Computed values

With r2SCAN+rVV10, we obtain for Nb2Hf3Se9Te (P3m1) (fixed Hf3V2Se9Te cell) a mean NN distance of 2.652 Å and an average Nb-site bond length (6 nearest neighbors) of 2.673 Å.
Calculations on Cs2AgCuTe2 (P-6m2) with AM05 (remark: without LO-TO splitting) yield a highest phonon wavenumber at q = 0 (without LO–TO splitting) of 176 cm⁻¹.
Calculations on V2FeSi2 (P4/mbm) with PET-OMat-S (machine-learned potential) (remark: doubtful: it relaxed to a cell whose proportions differ from the given one's by over 8%) yield a ΔEf of -0.43 eV/atom.
With DFT (r2SCAN), we obtain for IrB2 (Pmmn) (at a pressure of 5 GPa) a mean atomic volume of 9.4 Å^3/atom.
Calculations on As2Se3 (C2/m) with B3LYP yield a calculated lowest direct band-gap energy E_dir of 1.497 eV. As measured, As2Se3 (phase not stated) has a smallest direct gap of 2.2 eV (single crystal, optical absorption and photoconduction).
With PBEsol+SOC, we obtain for Sc5FeTe4 (I4/m) (at 0.5 GPa) a DOS within ~0.2 eV of EF of 0.731 states/eV per atom, a maximum local spin moment of 0.101 μ_B and a largest magnitude of the atomic orbital moment μL of 0.002 μ_B.
Calculations on Al4CuCo3 (P4/mmm) (+1.2% [100] uniaxial strain) with MACE-MPA-0 (machine-learned potential) yield a strain energy of 0.864 meV atom⁻¹ and an applied uniaxial stress (σ > 0 for tension) of 1.906 GPa.
Calculations on Pb2H3I (P-3m1) with RPA@r2SCAN yield a ΔEf of 0.17 eV/atom.
With rev-vdW-DF2, we obtain for Sn2GeS6 (R-3) a hole conductivity effective mass (directional harmonic mean) of 0.998 m0.
Calculations on CaSiF6 (R-3) with hybrid DFT (HSE06) yield a calculated lowest direct band-gap energy E_dir of 9.776 eV and a median energy of optical excitations of 20.04 eV.
With SG4, we obtain for RuTa (P4/mmm) (uniaxially strained by +1.5% along [001], zero transverse strain) a DOS within ~0.2 eV of EF of 0.993 states/eV per atom, a Fermi velocity averaged over the Fermi surface of 4.932 10⁵ m/s, a strain energy of 3.444 meV atom⁻¹ and an applied uniaxial stress (σ > 0 for tension) of 5.277 GPa.
Calculations on ordered In0.25Al0.75P0.625As0.375 (P3m1) with DFT (r2SCAN) yield a calculated lowest direct band-gap energy E_dir of 1.433 eV.
Calculations on GaCd2LiSe3S (P1) with DFT (r2SCAN) yield a hole conductivity effective mass (directional harmonic mean) of 0.484 m0 and an energy relative to the Cm ordering with 67% unlike pairs of 22.39 meV atom⁻¹.
With hybrid DFT (HSE06), we obtain for ordered Ta0.5Nb0.5As (Imm2) (ε_biax = -1.2% in the (001) plane) a strain energy of 5.847 meV atom⁻¹ and an average in-plane stress (tensile positive) of -4.536 GPa.
Calculations on TiO2 (P6222) (initialized in the P3221 phase) with GFN1-xTB (tight binding) yield a ΔE relative to P63/mmc of -11.39 meV atom⁻¹.
With GFN1-xTB (tight binding), we obtain for TiRh7 (Fm-3m) (-2% biaxial strain in the (110) plane) a strain energy of 13.45 meV atom⁻¹ and an average in-plane stress (tensile positive) of -7.894 GPa.